formula	symmetry	method	DOS within ~0.2 eV of E_F [states/eV per atom]
Au4Ag	R-3m	DFT (PBE)	0.283